Q: What does ωB97M-V/SMD//B3LYP-D4 give for the intermediate in the aqueous cleavage of the Ge-O bond of Ge(GeH3)3-OH (a cluster model of germanium) by water (3 further explicit waters, in pure water, associative path; at this point: adduct)?
A: The Ge-O Wiberg bond order (bond to the leaving group) is 0.30, the intrinsic atomic orbital charge on the central Ge is 0.37 e and the intrinsic atomic orbital charge on the leaving O is -0.72 e.